Computed values

an optimally tuned hybrid (PBE-based) predicts that Lu1 O4 Y1 (space group Cm, no. 8) has a tuned short-range exact-exchange mixing parameter of 34.0 % and a Wannier function spread (tuning orbital) of 1.97 Å². an optimally tuned hybrid (PBE-based) gives CdZn3(CN2)4 (space group I-42m) a tuned short-range exact-exchange mixing parameter of 30.7 % and a Wannier function spread (tuning orbital) of 1.18 Å². an optimally tuned hybrid (PBE-based) predicts that Li2GaGeO3N (space group Pmn21) has a tuned short-range exact-exchange mixing parameter of 26.9 % and a Wannier function spread (tuning orbital) of 1.40 Å². an optimally tuned hybrid (PBE-based) predicts that Cs5 F10 Nb3 O10 Ta2 (space group Cm, no. 8) has a tuned short-range exact-exchange mixing parameter of 23.7 % and a Wannier function spread (tuning orbital) of 1.14 Å².